First-principles data

r²SCAN+rVV10 gives ZrHfO4 (I-4m2) (on the lattice of ZrTiO4) a single-crystal elastic constant C11 of 514.7 GPa, a single-crystal elastic constant C12 of 176.0 GPa, a single-crystal elastic constant C13 of 222.7 GPa, a single-crystal elastic constant C33 of 266.8 GPa and a single-crystal elastic constant C44 of -91.99 GPa. PET-MAD-S 1.6 (machine-learned potential) predicts that Hf3GeO8 (P2/m) (at 3 GPa) has a mean atomic volume of 11.6 Å3/atom. MACE-MPA-0 (machine-learned potential) gives NbRh2CuAl8 (Cmmm) a G_VRH of 51.46 GPa and an E_VRH of 134.1 GPa. MACE-MPA-0 (machine-learned potential) predicts that CoZn3O4 (Pm) has a mean atomic volume of 12.4 Å3/atom. GW (G₀W₀@LDA) predicts that zinc-blende InP (F-43m) (+1.5% uniaxial strain along [110], other dimensions held) has a calculated band gap of 1.03 eV. Measurements on unstrained InP (F-43m) find a band gap of 1.35 eV (300 K). PET-MAD-S 1.6 (machine-learned potential) predicts that B1 GeC has a mean atomic volume of 10.2 Å3/atom. r²SCAN+D3(BJ) predicts that Mo3ReS6Se2 (P3m1) has an a-axis lattice constant of 3.191 angstrom, a length of lattice vector c of 24.96 angstrom, a calculated density of 6.219 g/cc, an average nearest-neighbor distance of 2.419 angstrom, a minimum distance from S to its nearest neighbors of 2.362 angstrom and a maximum first-shell bond length around sulfur of 2.408 angstrom. DFT-LDA predicts that Ir2Si (P63/mmc) has a density of states within about 0.2 eV of the Fermi energy of 0.473 states/eV per atom. DFT (PBEsol) gives BiRuFe2O6 (R3) (at 2.5 GPa) (remark: not the ground state) a magnetic moment per atom of 0.70 μ_B/atom. PBE+D3(BJ) predicts that As4S3Se3 (Cm) (-0.75% biaxial strain in the (100) plane) has a calculated band gap of 0.72 eV. Measurements on unstrained As4S3Se3 (amorphous) find an optical gap of 2.0 eV. DFT (PBEsol) predicts that Y6ScInN8 (R-3m) has an enthalpy of formation of -1.64 eV/atom. DFT (PBEsol) gives SrLaFe2O6 (P4/mmm) (+2% uniaxial strain along [001]) a mean transverse normal strain of -0.526 %.